crystal  system  method  remark  result
diffusion of the Al vacancy along the Σ5 (210)[001] symmetric tilt grain boundary in CsCl-type RuAl  -  r2SCAN meta-GGA  not checked against measurements  migration barrier (along [001]) 1.58 eV; migration barrier (along [1-20]) 2.96 eV
the gas-phase dissociative electron attachment e⁻ + CH2(SiH3)2 → SiH3CHSiH3 + H⁻  parent molecule: 1,3-disilapropane  CCSD(T)//ωB97X-D3(BJ)  not checked against measurements  thermochemical threshold energy at 0 K 3.48 eV